{"compound": "Ge(100)-p(2×2) (clean, buckled dimers)", "system": "F atom (bonded to Ge of the surface; one of 2 alike) of the adsorbed product of the step WF5* → WF4* + F* (earlier: WF6 dissociates at its bond to F), at a coverage of 0.78/nm²", "method": "r2SCAN+rVV10", "remark": "the product may have lower forms", "adsorbate–substrate bond distance d(F–Ge) [Å]": 1.76, "height h above the top non-H atom of the adsorbate-free slab [Å]": 1.1}